We ran r2SCAN+rVV10 on a surface Hf atom (bonded to 6 O, and to O of the adsorbate; 1.8 Å below the adsorbate-free surface's top heavy atom) beside intact adsorbed tBuOH on hydroxylated monoclinic HfO2(-111), with 2.3 terminal OH and 2.3 bridging OH per nm² (coverage 0.76 per nm²) and found that its shortest bond length Hf-O is 2.07 Å, its longest bond length Hf-O is 2.27 Å and its bond length Hf-O (to the adsorbate) is 2.32 Å.